DFT results

monoclinic C8H20CdI4N2 in P2/c, #13 was studied in r2SCAN+rVV10, where its average QTAIM atomic volume of N equals 7.3 Å³, its average QTAIM atomic volume of H equals 6.1 Å³, its average QTAIM atomic volume of Cd equals 20.7 Å³, its average QTAIM atomic volume of C equals 8.4 Å³ and its average QTAIM atomic volume of I equals 54.0 Å³.
trigonal RaZrV2O8 in P-3m1, #164 was studied in r2SCAN + spin-orbit coupling, where its valence-band spin splitting Δv equals 0.00 meV, its linear spin-splitting coefficient for holes equals 0.00 eV Å, its spin splitting ΔCB equals 0.00 meV and its spin-splitting coefficient α for conduction electrons equals 0.00 eV Å.
Within r2SCAN+rVV10, monoclinic C6H8NO3P in P21, #4 is found to have an energy offset between the first and second valence bands of 0.08 eV.
hexagonal HfRhPt in P63/mmc, #194 was studied in DFT-r2SCAN, where its K0 equals 221 GPa.
Within DFT-HSE06, KPu2SnBr8 in P2/m is found to have a theoretical band gap of 0.1 eV.
Within r2SCAN+rVV10, monoclinic La4RuSeS2 in P2/m, #10 is found to have an imaginary dielectric function ε2 (interband only) at 0.5 eV of 25, an imaginary dielectric function ε2 (interband only) at 0.75 eV of 11, an imaginary dielectric function ε2 (interband only) at 1 eV of 6.3, an imaginary dielectric function ε2 (interband only) at 1.25 eV of 5.9, an imaginary dielectric function ε2 (interband only) at 1.5 eV of 7.3 and an imaginary dielectric function ε2 (interband only) at 2 eV of 7.9.
Within r2SCAN+rVV10, tetragonal CaLa2Bi9 in P4/mmm, #123 is found to have a Bader partial charge averaged over Ca sites of 1.38 e, a Bader partial charge averaged over La sites of 1.44 e and a Bader partial charge averaged over Bi sites of -0.47 e.
tetragonal CaGa2Te4 in I422, #97 was studied in r2SCAN+rVV10, where its mn* parallel to the (001) plane equals 0.21 m₀ and its me*[001] equals 0.20 m₀.